1. adsorbate-free Rh (111) facet, surface Rh atom (bonded to 9 Rh, and to C of the adsorbate; 0.1 Å above the adsorbate-free surface's top heavy atom; one of 2 alike) beside intact adsorbed benzotriazole, coverage 1.01 per nm²: r²SCAN on r²SCAN+rVV10 geometries ground-state Bader charge of Rh 0.04 e, Bader charge of Rh with the core hole (hole charge included) -0.08 e